## aluminum nitride (AlN) in P63mc, cleavage along a (10-10) plane doped with Mg at Al sites, wurtzite phase, Mg areal density 1.62 nm⁻² (1 per 4 in-plane primitive cells), neutral supercell, cleavage plane between atomic layers separated by 1.79 Å, mixed Al/N termination on each side, Mg on the relaxed cleavage surface
r2SCAN results
remark: may depend on the slab's thickness; may be a surface state
E_vac − E_HOMO for the surface with Mg: 5.15 eV

## the reaction Ta((CH3)3CN)(N(CH3)2)3* → Ta((CH3)3CN)(CH3NCH2)(N(CH3)2)2* + H* on Al-terminated Al3Ta(110) precovered with 15.1 H per nm², 1.86 nm² cell
RPBE//rev-vdW-DF2 results
remark: the reactant is unbound in this method, so this means little
activation energy from the adsorbed reactant: 1.70 eV

## a-InGaZnO4 model prepared by cooling at 3 K/ps, O atom (bonded to 3 In and 1 Ga at 1.82 to 2.43 Å), undefected host, quenched structure no. 4
r2SCAN with semicore states results
remark: such values missed their lab check; a learned potential made the glass
C_Q (e²qQ/h) of ¹⁷O: 4.27 MHz

## gas-phase reaction SiEtF3 → SiF3 + Et
ωB97M-V//PBE0-D3(BJ) results
bond dissociation enthalpy at 298 K: 414.8 kJ/mol
G(products) − G(reactants) at 298 K and 1 bar: 359 kJ/mol
G(products) − G(reactants) at 500 K and 1 bar: 321 kJ/mol
G(products) − G(reactants) at 700 K and 1 bar: 283 kJ/mol

## fluorinated monoclinic ZrO2(-111), with 18.0 F per nm², etch step HCl(g) → Cl (on 1 Zr) + H (on 1 O) (HCl splitting its H-Cl bond, starting over Zr and O), in-plane cell area of 1.33 nm²
rev-vdW-DF2//r2SCAN+rVV10 results
remark: not checked against measurements; a higher saddle may lie on the way; the saddle covers only a later part of the step; the saddle covers only part of the step; the surface is metastable, as it has a lower form
Ea,rev: 0.02 eV

## β-silicon nitride, Ge on the Si site, charge-neutral
PBEsol results
shortest Ge–N distance around Ge (×4): 1.84 Å
stretching force constant between germanium and each of its 4 nearest nitrogen atoms: 16.3 eV/Å²

## a-HfO2, one H2 molecule, passing through a ring of 4 Hf and 4 O at one periodic cell's bottleneck, centred 1.8 Å from the nearest atom of the undisturbed structure, closest contact 1.74 Å between H of the gas and O of the glass
rev-vdW-DF2 on r2SCAN+rVV10 geometries results
remark: not checked against measurements; a learned potential made the glass; for the intact gas, which may also react with the glass
permeation barrier (highest point on the lowest-barrier path through the glass, relative to the free gas): 1.68 eV
activation energy for diffusion, from the most stable site to the top of the easiest path through the glass: 1.65 eV

## the aqueous cleavage of the Si-O bond of Si(OH)3-OH by H3PO4 with H3O⁺, 3 further explicit waters, etchant at 1 mol/L, its parts already together, associative path
ωB97M-V/SMD//B3LYP-D4 results
remark: this method missed its lab check
reactant-complex free energy at 25 °C, referenced to the free reactants: 16.2 kJ/mol
free energy of the adduct intermediate relative to the isolated reactants at 25 °C: 43.4 kJ/mol
Gibbs energy at 25 °C of the second transition state, where the silicon–oxygen bond breaks, referenced to infinitely separated reactants: 48.1 kJ/mol
Gibbs free energy of the product complex relative to the separated reactants at 25 °C: 15.3 kJ/mol